First-principles data

compound & symmetry & theory & result \\
\hline
YPt2In & P6_3/mmc & DFT (r2SCAN) & ρ_calc 12.21 g cm⁻³; formation energy with respect to competing phases -30 meV atom⁻¹; total DOS at the Fermi energy 0.56 per eV per atom \\
LaNi3Rh2 & Cmmm & DFT (r2SCAN) & ρ_calc 9.45 g cm⁻³; formation energy with respect to competing phases 36 meV atom⁻¹; cohesion energy 5.12 eV atom⁻¹; total DOS at the Fermi energy 1.00 per eV per atom \\
KInO & C2/m & r²SCAN+rVV10 & ρ_calc 4.23 g cm⁻³; formation energy with respect to competing phases 44 meV atom⁻¹; cohesion energy 3.43 eV atom⁻¹ \\
CaSc4O6 & C2/m & DFT (r2SCAN) & ρ_calc 3.96 g cm⁻³; formation energy with respect to competing phases 128 meV atom⁻¹; cohesion energy 6.59 eV atom⁻¹; total DOS at the Fermi energy 0.33 per eV per atom \\